Calculated properties

Compound, Space group, Method, Result
Ni2SiGe, Pmc2_1, DFT-PBE, D(E) averaged from about 0.2 eV below to about 0.2 eV above E_F 0.276 states/eV per atom
Ba3CaZn2N4, Amm2, DFT (LDA), volume 19.9 A^3/atom